CdAg2I4 in I-42m by hybrid DFT (HSE06) => atomic volume 40 Å^3/atom
Ca-Sc-Ru compound CaSc2Ru in P4/mmm by hybrid DFT (HSE06) => atomic volume 24 Å^3/atom
Ca-Ag compound CaAg2 in Imma by DFT (r2SCAN) => DOS near EF (about ±0.2 eV) 0.363 states/eV per atom, ħω_p (directional average) 5.243 eV, orientation-averaged ρλ product 15.34 10⁻¹⁶ Ω m²
NaAuS in Cmcm by DFT-PBEsol => ΔEf -0.6 eV atom⁻¹
BeHg4S3Te2 in R3m by hybrid DFT (HSE06) => calculated band-gap energy 0.0 eV
Sr3NF3 in Pm-3m by optPBE-vdW => atomic volume 20 Å^3/atom
MgAgGaSe2S in P1 by hybrid DFT (HSE06) => atomic volume 24 Å^3/atom
platinum sulfide PtS2 in P6_3mc by PBEsol on HSE06 bands+SOC => Tr(μh)/3 at T = 300 K 38.00 cm²/(V s), mobility of holes parallel to the basal plane at T = 300 K 36.74 cm²/(V s), mobility of holes in the c direction at 300 K 40.53 cm²/(V s)
Mo-Pt-Ni compound Mo2PtNi in Pmm2 by LAK => DOS near EF (about ±0.2 eV) 0.725 states/eV per atom, Fermi-surface average of vF 3.654 10⁵ m/s
L21 MnRu2Sb by hybrid DFT (HSE06) => atomic volume 15 Å^3/atom
rubidium barium phosphide RbBaP in F-43m by DFT (r2SCAN) => atomic volume 39 Å^3/atom
Nb-W-Al compound NbWAl in Imma by DFT-PBEsol => compression modulus 203 GPa
W-Nb compound W3Nb in Cmcm by PBEsol+DMFT => calculated band-gap energy 0.0 eV
Mn-V-Fe compound MnVFe10 in C2/m by DFT-PBEsol (remark: doubtful) => calculated band-gap energy 0.0 eV
calcium tin oxide Ca2Sn3O8 in C2/m, +1% uniaxial strain along [010] by optB88-vdW => atomic volume 14 Å^3/atom
SnSi7 in R3m, -3% biaxial strain in the (0001) plane, other dimensions held by revM06 => calculated band-gap energy 1.2 eV